Relaxed structures from a DFT study of interstitial Li at the Si core of the Frank partial of vacancy type in SiC (P63mc)

They can include metastable forms and reference structures, such as a clean host or a free molecule. Learned potentials proposed many of the starting structures, and made any amorphous part.

The defect in the dipole's cell (C360LiSi360, charge +2, net moment 1 μB), relaxed in r2SCAN:
721
Lattice="15.9459 -19.0004 0.0069 16.0182 19.0004 0.1043 0 0 12.3107" pbc="T T T"
C 15.93 -9.078 0.032
Si 19.466 -8.44 0.047
C 14.187 -6.494 0.048
C 21.249 -8.993 0.05
C 19.469 -6.552 0.065
Si 15.97 -5.935 0.062
Si 21.219 -5.878 0.071
C 16.018 -4.064 0.092
C 21.226 -4.013 0.087
C 10.703 -3.711 0.063
Si 17.776 -3.443 0.095
Si 12.541 -3.338 0.094
Si 22.951 -3.349 0.092
C 17.856 -1.568 0.125
C 23.048 -1.482 0.131
Si 16.114 -0.937 0.139
Si 21.275 -0.937 0.124
C 21.216 0.9 0.12
Si 19.491 1.553 0.129
C 8.987 2.866 0.117
C 24.693 3.123 0.094
C 14.286 3.411 0.148
C 19.479 3.421 0.115
Si 10.73 3.748 0.147
Si 21.233 3.989 0.095
Si 16.021 4.059 0.133
C 10.686 5.608 0.111
Si 7.119 5.748 0.066
C 16.005 5.932 0.111
Si 12.453 6.377 0.111
Si 17.763 6.573 0.102
C 7.126 7.658 0.065
C 12.464 8.259 0.094
C 17.765 8.464 0.086
Si 10.656 8.684 0.086
Si 15.988 9.078 0.088
C 10.659 10.573 0.068
C 12.683 -1.513 0.171
Si 10.974 -0.87 0.224
C 16.116 0.929 0.166
Si 14.378 1.551 0.19
C 11.039 0.919 0.282
Si 24.309 1.359 0.257
Si 9.219 1.025 0.393
Si 6.362 0.23 1.226
C 7.996 -3.32 1.409
Si 4.464 -2.306 1.427
C 4.5 -0.357 1.355
C 16.796 -16.753 1.486
C 18.622 -14.2 1.527
C 13.235 -14.043 1.517
Si 15.039 -13.487 1.525
C 15.039 -11.574 1.548
C 9.729 -11.106 1.527
Si 13.282 -10.829 1.543
C 7.942 -8.391 1.507
Si 11.508 -8.152 1.543
C 6.163 -5.676 1.482
Si 7.968 -5.226 1.466
C 2.634 -2.903 1.458
Si 0.824 0.325 1.451
C 25.358 0.386 1.5
C 6.352 2.286 1.482
Si 2.679 2.88 1.479
Si 20.411 -13.517 1.551
C 20.401 -11.587 1.575
Si 18.607 -10.998 1.564
C 18.593 -9.099 1.581
C 13.259 -8.939 1.559
C 23.922 -8.74 1.602
Si 16.824 -8.461 1.576
Si 22.113 -8.31 1.596
C 16.835 -6.572 1.598
C 22.111 -6.439 1.607
C 11.512 -6.271 1.557
Si 18.598 -5.943 1.607
Si 13.331 -5.836 1.588
Si 23.859 -5.728 1.612
C 18.631 -4.068 1.63
C 13.388 -3.987 1.629
C 23.837 -3.905 1.616
Si 15.169 -3.422 1.636
Si 20.373 -3.413 1.634
Si 9.813 -3.012 1.605
Si 25.481 -3.001 1.624
C 29.134 -2.945 1.604
Si 24.155 -1.145 1.618
C 30.936 -0.309 1.583
Si 27.318 0.552 1.597
Si 22.156 1.534 1.59
C 27.385 2.514 1.604
Si 29.219 3.033 1.605
Si 8.038 3.31 1.63
C 22.078 3.373 1.64
Si 23.855 3.828 1.611
C 8.029 5.222 1.617
C 23.927 5.654 1.626
C 18.638 5.93 1.642
Si 25.749 6.003 1.615
Si 9.775 6.099 1.642
Si 15.119 6.538 1.647
Si 20.41 6.506 1.631
C 9.795 7.986 1.627
Si 7.98 8.376 1.605
C 15.119 8.426 1.63
C 20.416 8.387 1.62
Si 23.99 8.723 1.618
Si 13.325 8.943 1.629
Si 18.652 9.077 1.622
C 13.315 10.848 1.613
C 18.641 10.975 1.609
Si 11.507 11.302 1.604
Si 22.2 11.415 1.606
Si 16.859 11.631 1.609
C 11.49 13.236 1.591
C 16.843 13.554 1.595
Si 13.23 14.074 1.6
Si 18.643 14.172 1.586
Si 15.005 16.75 1.583
C 15.265 -1.557 1.676
C 20.458 -1.547 1.671
Si 13.538 -0.917 1.707
Si 18.703 -0.94 1.67
C 13.561 0.926 1.738
C 18.708 0.928 1.694
Si 16.955 1.564 1.699
C 11.674 3.323 1.697
C 16.892 3.439 1.672
Si 13.403 3.992 1.683
Si 18.633 4.057 1.658
C 13.367 5.844 1.653
C 9.944 -1.18 1.792
Si 11.821 1.508 1.796
C 8.761 -0.07 2.042
C 7.283 -0.562 2.613
Si 7.182 -2.512 2.904
Si 3.582 0.306 2.93
C 14.058 -16.693 3.034
Si 15.894 -16.095 3.033
Si 8.843 -7.85 3.046
C 8.828 -5.953 3.023
Si 5.313 -4.948 3.014
C 5.347 -3.005 2.975
C 1.736 -0.326 2.978
C 3.594 2.238 3.009
Si 5.411 2.909 3.031
C 15.918 -14.174 3.059
Si 17.72 -13.555 3.069
Si 12.383 -13.309 3.061
C 17.716 -11.638 3.097
C 12.374 -11.4 3.078
Si 15.942 -10.971 3.092
Si 21.263 -10.886 3.123
Si 10.632 -10.572 3.069
C 15.931 -9.078 3.109
C 21.249 -8.997 3.13
C 10.595 -8.685 3.076
Si 14.172 -8.371 3.103
Si 19.468 -8.438 3.125
Si 24.797 -8.046 3.147
C 14.187 -6.494 3.125
C 19.474 -6.548 3.143
C 24.799 -6.171 3.147
Si 15.971 -5.934 3.14
Si 21.226 -5.874 3.149
Si 10.655 -5.574 3.095
Si 26.521 -5.275 3.148
C 10.702 -3.711 3.141
C 26.494 -3.328 3.145
Si 28.18 -2.344 3.136
C 28.12 -0.27 3.123
Si 30.015 0.357 3.124
Si 24.773 1.224 3.052
C 24.656 3.031 3.135
C 5.385 4.873 3.082
Si 7.119 5.748 3.143
C 7.126 7.657 3.142
C 10.663 10.569 3.146
C 21.302 10.846 3.146
Si 19.537 11.586 3.145
C 14.15 13.491 3.14
C 19.528 13.505 3.128
Si 15.936 14.183 3.133
C 15.915 16.114 3.122
Si 17.743 16.749 3.103
C 16.018 -4.063 3.169
C 21.244 -4.002 3.163
Si 17.777 -3.441 3.172
Si 12.539 -3.339 3.171
Si 22.981 -3.34 3.159
C 17.854 -1.567 3.201
C 12.681 -1.513 3.247
C 23.154 -1.426 3.167
Si 16.114 -0.938 3.215
Si 21.357 -0.915 3.191
C 16.122 0.928 3.235
C 21.401 0.927 3.229
Si 19.583 1.561 3.219
C 8.987 2.867 3.194
Si 26.574 3.316 3.154
C 14.289 3.411 3.224
C 19.494 3.423 3.199
Si 10.729 3.748 3.224
Si 21.242 3.992 3.192
Si 16.024 4.058 3.208
C 26.584 5.223 3.156
C 10.686 5.608 3.188
C 21.274 5.849 3.174
C 16.006 5.931 3.187
Si 23.066 6.339 3.161
Si 12.454 6.376 3.189
Si 17.764 6.572 3.178
C 23.074 8.205 3.158
C 12.466 8.256 3.171
C 17.766 8.463 3.163
Si 10.659 8.682 3.163
Si 21.317 8.959 3.157
Si 15.989 9.078 3.165
C 15.974 10.981 3.15
Si 14.176 11.548 3.151
Si 10.972 -0.87 3.301
Si 14.382 1.551 3.263
C 11.037 0.919 3.359
Si 9.218 1.025 3.47
Si 6.362 0.23 4.304
C 4.501 -0.358 4.433
Si 7.968 -5.226 4.544
C 7.996 -3.321 4.487
C 2.634 -2.904 4.537
Si 4.464 -2.306 4.505
Si 0.813 0.324 4.529
C 16.793 -16.754 4.565
C 18.621 -14.201 4.604
C 13.234 -14.044 4.595
Si 15.037 -13.489 4.601
Si 20.41 -13.518 4.629
C 15.039 -11.574 4.625
C 9.726 -11.107 4.605
Si 18.607 -10.998 4.642
Si 13.282 -10.829 4.621
C 13.259 -8.939 4.634
C 7.943 -8.388 4.585
Si 11.508 -8.151 4.62
C 11.512 -6.271 4.635
C 6.163 -5.676 4.559
C 25.343 0.416 4.6
C 6.352 2.286 4.56
Si 2.676 2.879 4.557
C 20.4 -11.588 4.653
C 18.594 -9.098 4.658
C 23.922 -8.747 4.682
Si 16.824 -8.46 4.654
Si 22.114 -8.311 4.674
C 16.837 -6.57 4.675
C 22.113 -6.439 4.684
Si 18.6 -5.94 4.683
Si 13.33 -5.836 4.665
Si 23.861 -5.723 4.687
C 18.637 -4.064 4.703
C 13.387 -3.987 4.706
C 23.842 -3.897 4.69
Si 15.167 -3.422 4.712
Si 20.383 -3.405 4.703
Si 9.813 -3.012 4.683
Si 25.498 -2.991 4.691
C 29.116 -2.935 4.675
C 15.26 -1.557 4.749
C 20.485 -1.536 4.721
Si 24.228 -1.129 4.686
Si 18.718 -0.939 4.732
C 30.914 -0.309 4.659
Si 27.265 0.515 4.662
C 18.72 0.928 4.748
C 27.38 2.51 4.683
Si 29.209 3.028 4.683
Si 8.038 3.31 4.708
C 16.891 3.438 4.746
C 22.082 3.356 4.744
Si 23.86 3.792 4.706
Si 18.631 4.058 4.737
C 8.029 5.222 4.695
C 23.93 5.633 4.685
C 13.368 5.843 4.73
C 18.636 5.931 4.718
Si 25.747 6 4.704
Si 9.776 6.099 4.72
Si 15.12 6.537 4.723
Si 20.406 6.514 4.709
C 9.796 7.985 4.705
Si 7.98 8.372 4.684
C 15.121 8.424 4.707
C 20.413 8.392 4.697
Si 23.991 8.727 4.696
Si 13.327 8.94 4.707
Si 18.651 9.079 4.699
C 13.318 10.843 4.691
C 18.64 10.976 4.686
Si 11.51 11.296 4.686
Si 22.199 11.416 4.684
Si 16.858 11.631 4.687
C 11.496 13.218 4.679
C 16.843 13.554 4.673
Si 13.223 14.082 4.677
Si 18.643 14.172 4.664
Si 14.987 16.751 4.66
Si 13.535 -0.916 4.782
C 13.559 0.926 4.809
Si 16.961 1.563 4.759
C 11.674 3.323 4.773
Si 13.403 3.991 4.759
C 9.944 -1.18 4.87
Si 11.82 1.508 4.87
Si 22.184 1.516 4.889
C 8.761 -0.07 5.12
C 7.283 -0.562 5.691
Si 7.182 -2.512 5.982
Si 3.581 0.305 6.006
Si 24.473 1.266 6.046
C 14.05 -16.696 6.112
Si 15.888 -16.097 6.11
C 15.915 -14.175 6.136
Si 17.718 -13.556 6.147
Si 12.383 -13.3 6.139
Si 10.635 -10.572 6.147
Si 8.843 -7.85 6.124
C 8.828 -5.953 6.101
Si 5.314 -4.948 6.092
C 5.348 -3.005 6.053
C 1.734 -0.326 6.051
C 3.594 2.237 6.086
Si 5.411 2.909 6.109
C 17.715 -11.639 6.174
C 12.38 -11.391 6.156
Si 15.941 -10.972 6.169
Si 21.263 -10.887 6.2
C 15.93 -9.078 6.186
C 21.248 -8.997 6.207
C 10.595 -8.684 6.153
Si 14.172 -8.372 6.18
Si 19.467 -8.439 6.202
Si 24.797 -8.046 6.223
C 14.187 -6.494 6.201
C 19.473 -6.549 6.22
C 24.799 -6.173 6.222
Si 15.971 -5.935 6.216
Si 21.226 -5.873 6.223
Si 10.655 -5.574 6.173
Si 26.519 -5.273 6.226
C 16.017 -4.063 6.244
C 21.241 -4.001 6.236
C 10.703 -3.711 6.218
Si 17.776 -3.442 6.243
Si 12.54 -3.338 6.249
Si 22.977 -3.327 6.225
C 26.492 -3.334 6.226
Si 28.166 -2.341 6.214
C 23.14 -1.416 6.219
C 28.077 -0.277 6.206
Si 29.989 0.356 6.2
C 24.699 3.086 6.217
Si 26.548 3.324 6.229
C 5.385 4.872 6.16
C 26.601 5.239 6.234
Si 7.119 5.747 6.222
C 21.267 5.858 6.248
Si 23.065 6.335 6.23
C 7.126 7.657 6.221
C 23.074 8.203 6.231
C 12.466 8.255 6.249
C 17.765 8.464 6.241
Si 10.659 8.681 6.242
Si 21.316 8.958 6.234
Si 15.988 9.078 6.243
C 10.663 10.567 6.227
C 21.302 10.846 6.224
C 15.973 10.982 6.228
Si 14.175 11.55 6.227
Si 19.537 11.586 6.222
C 14.148 13.494 6.216
C 19.529 13.505 6.205
Si 15.934 14.184 6.21
C 15.91 16.114 6.196
Si 17.74 16.749 6.178
C 17.852 -1.567 6.261
C 12.682 -1.513 6.324
Si 16.112 -0.936 6.283
Si 21.332 -0.919 6.272
C 16.117 0.93 6.298
Si 14.379 1.551 6.332
Si 19.512 1.554 6.312
C 8.987 2.867 6.272
C 14.287 3.411 6.3
C 19.477 3.423 6.278
Si 10.729 3.748 6.301
Si 21.224 4.005 6.271
Si 16.022 4.058 6.284
C 10.686 5.608 6.266
C 16.005 5.931 6.264
Si 12.454 6.376 6.266
Si 17.763 6.573 6.255
Si 10.973 -0.869 6.378
C 11.038 0.919 6.435
C 21.247 0.912 6.358
Si 9.219 1.025 6.547
Si 6.362 0.23 7.381
C 4.5 -0.358 7.51
C 16.792 -16.754 7.641
C 6.163 -5.676 7.637
Si 7.968 -5.225 7.622
C 7.996 -3.32 7.565
C 2.634 -2.903 7.612
Si 4.464 -2.306 7.582
Si 0.815 0.324 7.6
C 6.353 2.286 7.638
Si 2.676 2.879 7.634
C 18.621 -14.2 7.682
C 13.232 -14.045 7.672
Si 15.035 -13.49 7.679
Si 20.41 -13.517 7.706
C 15.039 -11.575 7.703
C 20.4 -11.587 7.731
C 9.729 -11.105 7.683
Si 18.606 -10.998 7.719
Si 13.284 -10.826 7.699
C 18.593 -9.099 7.735
C 13.26 -8.937 7.713
Si 16.823 -8.462 7.731
C 7.942 -8.391 7.663
Si 22.113 -8.31 7.75
Si 11.508 -8.151 7.698
C 11.512 -6.27 7.713
Si 13.33 -5.836 7.743
C 30.922 -0.309 7.725
C 25.233 0.447 7.69
Si 27.186 0.534 7.73
C 16.843 13.554 7.749
Si 18.643 14.172 7.741
Si 14.988 16.751 7.733
C 23.922 -8.743 7.761
C 16.833 -6.573 7.753
C 22.11 -6.44 7.761
Si 18.595 -5.945 7.76
Si 23.858 -5.723 7.756
C 18.625 -4.072 7.779
C 13.388 -3.987 7.783
C 23.836 -3.905 7.756
Si 15.169 -3.421 7.788
Si 20.366 -3.419 7.774
Si 9.814 -3.012 7.761
Si 25.479 -2.976 7.755
C 29.116 -2.934 7.751
C 15.265 -1.556 7.825
C 20.439 -1.56 7.78
Si 24.189 -1.121 7.753
Si 18.688 -0.941 7.802
C 18.652 0.925 7.83
Si 16.924 1.564 7.84
C 27.366 2.51 7.756
Si 29.196 3.025 7.757
Si 8.039 3.309 7.786
C 16.881 3.44 7.825
C 22.067 3.382 7.804
Si 23.858 3.819 7.752
Si 13.402 3.991 7.836
Si 18.622 4.061 7.815
C 8.029 5.221 7.773
C 23.926 5.654 7.759
C 13.367 5.843 7.808
C 18.633 5.934 7.797
Si 25.75 6.003 7.776
Si 9.776 6.099 7.798
Si 15.119 6.538 7.801
Si 20.406 6.512 7.789
C 9.795 7.986 7.783
Si 7.98 8.375 7.763
C 15.12 8.425 7.785
C 20.415 8.391 7.776
Si 23.991 8.722 7.773
Si 13.326 8.942 7.784
Si 18.651 9.078 7.777
C 13.316 10.845 7.768
C 18.64 10.975 7.764
Si 11.508 11.301 7.766
Si 22.2 11.415 7.761
Si 16.858 11.631 7.764
C 11.492 13.228 7.763
Si 13.222 14.084 7.753
C 9.946 -1.179 7.947
Si 13.538 -0.916 7.859
C 13.56 0.927 7.885
Si 11.821 1.508 7.947
Si 22.09 1.538 7.919
C 11.674 3.323 7.851
C 8.762 -0.069 8.197
C 7.284 -0.562 8.768
Si 24.261 1.348 9.034
C 5.348 -3.005 9.13
Si 7.182 -2.512 9.06
C 1.733 -0.325 9.127
Si 3.581 0.306 9.083
C 14.052 -16.693 9.186
Si 15.891 -16.094 9.186
C 15.917 -14.174 9.214
Si 17.719 -13.555 9.224
Si 12.38 -13.302 9.214
C 12.38 -11.392 9.234
Si 15.941 -10.972 9.246
Si 10.634 -10.573 9.225
C 10.596 -8.684 9.232
Si 8.843 -7.852 9.202
C 8.828 -5.954 9.179
Si 5.314 -4.948 9.169
C 23.047 -1.484 9.242
C 28.119 -0.271 9.245
C 3.594 2.238 9.163
Si 5.411 2.909 9.186
C 5.385 4.873 9.238
C 17.716 -11.639 9.251
Si 21.263 -10.885 9.279
C 15.93 -9.079 9.264
C 21.248 -8.993 9.286
Si 14.172 -8.371 9.258
Si 19.465 -8.441 9.28
Si 24.794 -8.037 9.303
C 19.468 -6.554 9.298
C 14.186 -6.494 9.28
C 24.794 -6.156 9.303
Si 15.969 -5.935 9.294
Si 21.218 -5.879 9.299
Si 10.656 -5.574 9.251
Si 26.511 -5.255 9.304
C 16.016 -4.064 9.323
C 21.223 -4.017 9.311
C 10.704 -3.71 9.296
Si 17.774 -3.444 9.323
Si 12.541 -3.338 9.327
Si 22.947 -3.347 9.276
C 26.475 -3.294 9.303
Si 28.175 -2.333 9.283
C 17.849 -1.57 9.346
Si 21.27 -0.939 9.314
Si 30.013 0.361 9.258
C 8.988 2.866 9.35
C 24.684 3.11 9.271
Si 26.529 3.317 9.284
Si 21.228 3.994 9.345
C 26.598 5.233 9.313
C 10.687 5.608 9.344
Si 7.119 5.748 9.299
C 21.268 5.849 9.332
C 16.003 5.933 9.343
Si 23.066 6.328 9.311
Si 12.454 6.377 9.344
Si 17.761 6.574 9.334
C 7.126 7.658 9.299
C 23.073 8.199 9.312
C 12.464 8.258 9.327
C 17.765 8.465 9.319
Si 10.657 8.684 9.32
Si 21.317 8.957 9.313
Si 15.988 9.078 9.32
C 10.659 10.572 9.304
C 21.302 10.845 9.302
C 15.973 10.982 9.306
Si 14.176 11.549 9.303
Si 19.537 11.586 9.3
C 14.151 13.493 9.29
C 19.529 13.505 9.283
Si 15.937 14.184 9.286
C 15.915 16.115 9.27
Si 17.742 16.749 9.254
C 12.685 -1.512 9.403
Si 16.109 -0.936 9.365
C 16.102 0.929 9.386
C 21.17 0.895 9.381
Si 14.37 1.551 9.416
Si 19.462 1.553 9.373
C 14.283 3.411 9.379
C 19.472 3.423 9.355
Si 10.73 3.747 9.379
Si 16.017 4.06 9.363
Si 10.975 -0.869 9.456
C 11.041 0.919 9.514
Si 9.221 1.025 9.625
Si 6.363 0.23 10.459
C 7.997 -3.32 10.642
C 4.5 -0.357 10.587
C 16.794 -16.753 10.718
C 7.942 -8.392 10.741
C 6.163 -5.676 10.715
Si 7.968 -5.226 10.7
C 2.634 -2.903 10.69
Si 4.465 -2.306 10.66
Si 0.819 0.326 10.678
C 6.353 2.286 10.715
Si 2.678 2.88 10.711
C 18.621 -14.2 10.759
C 13.235 -14.042 10.75
Si 15.039 -13.488 10.756
Si 20.411 -13.517 10.784
C 15.04 -11.574 10.781
C 20.4 -11.587 10.809
C 9.726 -11.11 10.76
Si 18.606 -10.999 10.797
Si 13.284 -10.826 10.775
C 18.592 -9.1 10.813
C 13.26 -8.937 10.79
C 23.922 -8.74 10.837
Si 16.822 -8.462 10.809
Si 22.116 -8.302 10.828
Si 11.509 -8.151 10.776
C 16.832 -6.573 10.831
C 22.115 -6.425 10.84
C 11.513 -6.27 10.79
Si 18.594 -5.945 10.838
Si 13.331 -5.836 10.821
Si 23.862 -5.691 10.837
C 23.832 -3.842 10.84
Si 9.814 -3.012 10.838
Si 25.456 -2.894 10.806
C 29.131 -2.94 10.818
Si 23.878 -1.048 10.83
C 30.92 -0.308 10.804
Si 27.416 0.563 10.797
C 23.859 0.775 10.831
C 27.363 2.52 10.832
Si 29.21 3.033 10.833
Si 23.867 3.783 10.836
C 23.924 5.628 10.848
Si 7.98 8.376 10.839
C 13.315 10.848 10.845
C 18.64 10.976 10.842
Si 11.507 11.304 10.841
Si 22.2 11.415 10.839
Si 16.859 11.631 10.841
C 11.492 13.235 10.833
C 16.844 13.554 10.827
Si 13.229 14.077 10.826
Si 18.644 14.172 10.818
Si 15.001 16.751 10.807
C 18.626 -4.071 10.86
C 13.389 -3.986 10.862
Si 15.169 -3.421 10.868
Si 20.368 -3.421 10.857
C 15.266 -1.556 10.908
C 20.449 -1.559 10.877
Si 13.539 -0.916 10.94
Si 18.69 -0.943 10.889
C 18.648 0.923 10.914
Si 22.05 1.454 10.883
Si 16.921 1.563 10.924
Si 8.039 3.309 10.863
C 11.674 3.323 10.93
C 22.088 3.312 10.874
C 16.879 3.44 10.904
Si 13.402 3.992 10.916
Si 18.62 4.061 10.89
C 8.029 5.222 10.85
C 13.367 5.844 10.887
C 18.633 5.934 10.875
Si 25.747 5.995 10.851
Si 9.775 6.099 10.875
Si 15.119 6.538 10.88
Si 20.405 6.513 10.865
C 9.794 7.987 10.86
C 15.119 8.426 10.863
C 20.414 8.391 10.854
Si 23.991 8.722 10.851
Si 13.325 8.943 10.862
Si 18.651 9.079 10.855
C 9.946 -1.18 11.025
C 13.561 0.927 10.971
Si 11.821 1.508 11.029
C 8.762 -0.07 11.275
C 7.284 -0.562 11.846
Si 7.182 -2.512 12.137
Si 5.314 -4.948 12.247
C 5.348 -3.005 12.208
C 1.735 -0.325 12.206
Si 3.582 0.306 12.161
C 3.595 2.238 12.241
C 14.056 -16.694 12.265
Si 15.896 -16.093 12.264
C 15.918 -14.173 12.292
Si 17.72 -13.555 12.302
Si 12.384 -13.3 12.291
C 17.716 -11.638 12.33
C 12.38 -11.392 12.31
Si 15.941 -10.972 12.325
Si 10.634 -10.573 12.3
C 10.595 -8.685 12.308
Si 14.172 -8.372 12.336
Si 8.843 -7.851 12.279
C 8.828 -5.954 12.256
Si 10.655 -5.574 12.329
Li 26.096 -0.981 12.303
Si 5.412 2.909 12.263
C 5.386 4.873 12.315
C 15.915 16.115 12.35
Si 17.744 16.75 12.333
Si 21.263 -10.884 12.355
Si 24.794 -8.036 12.375
C 24.795 -6.152 12.374
Si 26.512 -5.254 12.368
C 26.479 -3.256 12.359
Si 28.24 -2.38 12.369
C 28.158 -0.276 12.374
Si 30.041 0.358 12.359
Si 26.543 3.322 12.382
C 26.602 5.234 12.389
C 21.271 5.845 12.398
Si 23.067 6.328 12.387
C 23.074 8.198 12.39
Si 21.317 8.957 12.39
C 21.302 10.845 12.38
C 15.973 10.982 12.383
Si 14.176 11.549 12.381
Si 19.538 11.586 12.378
C 14.151 13.493 12.369
C 19.529 13.505 12.361
Si 15.938 14.183 12.364
